| Compound | Space group | System | Method | Remark | Spin density integrated over the atom's Voronoi cell [electrons] |
|---|---|---|---|---|---|
| Si-I | - | Cᵢ-Ga_{Si}, charge 0, spin 1/2, about C2v symmetry, nucleus: Si with 4 Si at 2.36 to 2.37 Å, 4.95 Å from the atom with the most spin, mean of 4 alike | DD-PBE0 on HSE06 geometries | - | 0.002 |
| 4H-SiC | P63mc | Cl on C's site next to interstitial O, 4H polytype, charge 0, spin 1/2, on the quasi-cubic site of C, about Cs symmetry, nucleus: Si with 4 C at 1.90 to 1.91 Å, 3.38 Å from the atom with the most spin | r2SCAN on HSE06 geometries | - | 0.017 |
| quartz (SiO₂) | P3₂21, no. 154 | P_{Si}-Ge_{Si}, charge 0, spin 1/2, about C1 symmetry, nucleus: P with 4 O at 1.49 to 1.55 Å, part of the defect, 3.17 Å from the atom with the most spin | r2SCAN on HSE06 geometries | this charge is never the stable one | 0.009 |
| m-HfO₂ | - | Fᵢ-F_{O}, charge -1, spin 1/2, on the O site with 3 Hf at a mean 2.08 Å, about C1 symmetry, nucleus: Hf with 6 O at 2.12 to 2.23 Å and 2 F at 2.30 to 2.65 Å, with the most spin | r2SCAN on HSE06 geometries | - | 0.284 |